Simulation summary

| crystal | system | functional | remark | shortest bond length Rh-Rh [Å] | longest bond length Rh-Rh [Å] | bond length Rh-Si (to the adsorbate) [Å] |
|---|---|---|---|---|---|---|
| bare Rh(111) | surface Rh atom (bonded to 9 Rh, and to Si of the adsorbate; level with the adsorbate-free surface's top heavy atom; one of 2 alike) beside reacted Si2Cl6 (split into 2 × Cl2Si (on Rh) and 2 × Cl (on Rh)), coverage 1.01 per nm² | r2SCAN+rVV10 | other products may be lower | 2.63 | 2.72 | 2.24 |